Simulation summary

Task: estimate the PBE+U result for MnCr$_2$Se$_2$O$_{10}$ (space group C2/m).
Answer: energy of formation -1.46 eV per atom

Q: What does DFT (PBE) give for a free-standing 2D crystal of NbWTiS$_6$ (niobium tungsten titanium sulfide)?
A: The energy of formation is -0.98 eV per atom.